Calculated properties

PtNiF2(11-20) surface (#166), 8.4 Å thin film
functional: r2SCAN+rVV10
density of states N(E) averaged over approximately E_F ± 0.2 eV: 0.348 states/eV per atom
electron spin polarization in an energy window around E_F: -77.44 %
largest on-site spin moment: 1.732 μ_B